Simulation summary

With HSE06, we obtain for Cs3KZn2Br8 (P-3m1) a calculated band gap Eg of 5.1 eV.
With r2SCAN, we obtain for NiGeSe (P21/c) a nickel electric field gradient (Vzz) of -0.71 ×10²¹ V/m², a quadrupole asymmetry parameter for nickel of 0.56, a Ni quadrupolar coupling constant CQ (absolute value) of 2.78 MHz, a highest NQR transition frequency for Ni of 1.46 MHz, a germanium electric field gradient (Vzz) of 10.7 ×10²¹ V/m² and a quadrupole asymmetry parameter for germanium of 0.44.